DFT results

crystal; space group; case; theory; remark; result; lab value
(010) orthorhombic SrCaSi surface; Pnma; 9.8 Å thick; DFT-PBE; doubtful: it includes the strain energy of another functional's geometry; surface energy per unit area 0.73 J/m2; -
MgZn3O4; P3m1; (11-20) surface, 4.9 Å film; PBEsol+D3(BJ); doubtful: it includes the strain energy of another functional's geometry; surface energy per unit area 1.64 J/m2; -
monoclinic ZrO2; P21/c; F substituting for O (3-fold site), 1 in 16; DFT-PBEsol; -; "a 5.158 Å; lattice parameter b 5.207 Å; c-axis lattice parameter 5.330 Å; ⟨d⟩ from the doped site to its 3 NNs 2.200 Å; relative variation of the volume per atom 0.701 %"; -
Sb2SeTe2; -; Br substituting for Se in a sheet, under +0.75% of biaxial strain in its plane, 25% Br; DFT-PBEsol; -; "vertical distance between the top and bottom atoms 7.389 Å; ⟨d⟩ from the doped site to its 3 NNs 3.020 Å; relative change in area per atom 0.000 %"; -
monoclinic SbAsO4; P2_1/m; -; r2SCAN+D3(BJ); -; average spacing between neighboring layers 5.304 Å; -
monoclinic titanium disilicide; C2/c; -; DFT (LDA); -; average DOS within approximately ±0.4 eV of the Fermi level 0.285 states/eV per atom; -
PtNiSi2; Pmn21; (010) surface, 16.2 Å film; PW91; -; electron work function 4.93 eV; -
monoclinic WMoS4; Pm; nanosheet, 3 monolayers; optB88-vdW; doubtful; electron affinity χ 4.49 eV; -
trigonal palladium silicide; P31m; -; PBE+rVV10L; -; average DOS within approximately ±0.4 eV of the Fermi level 0.222 states/eV per atom; -
monoclinic HfZrSe4; C2/m; nanosheet, 2 monolayers; PET-OMat-S+D3(BJ) (machine-learned potential); -; cleavage energy 0.46 J/m2; -
monoclinic Se5S; C2; Sb substituting for Se (SbSe) (site 1 of 3), substituted fraction x = 1/30; PBE+D3(BJ); -; "calculated widest DOS gap near the Fermi level EF 0.410 eV; calculated highest occupied to lowest unoccupied eigenvalue gap 0.000 eV"; -
trigonal Ga2TeSe; P3m1; nanosheet, 2 monolayers; PET-OMat-S+D3(BJ) (machine-learned potential); -; cleavage energy 0.31 J/m2; -
orthorhombic WMoSi4; Cmmm; neutral vacancy on the Si sublattice (VSi) (next to 3 Mo, 5 Si and 2 W), 48-site supercell; DFT (LDA); -; average DOS within approximately ±0.4 eV of the Fermi level 0.250 states/eV per atom; -
Bi4Sb2S9; -; nanosheet; DFT-PBEsol; -; ionization energy 5.95 eV; -
tetragonal STO; I4/mcm; -; DFT-PBE; -; "a 5.564 Å; c-axis lattice parameter 7.904 Å; mass per unit volume 4.980 g/cm³; mean distance to the closest neighbouring atom 2.114 Å; separation of the closest pair of atoms 1.974 Å"; "a = 5.51, c = 7.798 Å (tetragonal, below 105 K); SrTiO3 (Pm-3m): density = 5.11 g/cm³ (theoretical full density)"
monoclinic MgCd2O3; Cm; -; DFT-r2SCAN; -; maximum zone-centre phonon frequency ω_max of the modelled cell 589.0 cm^-1; -
(010) monoclinic lithium zinc germanate surface; C2/m; 7.3 Å thick; HSE06@PBE; -; electron affinity χ 3.20 eV; -
trigonal titanium disulfide; P-3m1; nanosheet, 3 monolayers; PBE+D3(BJ); -; cleavage energy 0.57 J/m2; -
Ti2GeSi3; C2; (100) surface, 8.4 Å film; DFT (LDA); doubtful: it includes the strain energy of another functional's geometry; surface energy per unit area 2.01 J/m2; -
cubic LiAg2Cd; Fm-3m; -; DFT-r2SCAN; -; "average DOS within approximately ±0.2 eV of the Fermi level 0.287 states/eV per atom; average Fermi velocity 12.34 10⁵ m/s"; -
trigonal magnesium orthosilicate; P-3m1; N substituting for O (NO) (site 1 of 2), substituted fraction x = 1/24; SevenNet-l3i5 (machine-learned potential); -; ΔE_sub 5.46 eV; -
(100) monoclinic hafnia surface; C2/m; 12.6 Å thick; DFT-r2SCAN; -; surface energy per unit area 1.88 J/m2; -
tetragonal CoCu2; I4/mmm; -; DFT-PBEsol; -; formation energy 0.13 eV per atom; -
tetragonal Ni3AuIn2; I4mm; -; MACE-MPA-0 (machine-learned potential); -; minimum optical phonon frequency ω_min at the Γ point (imaginary modes negative) 47.83 cm^-1; -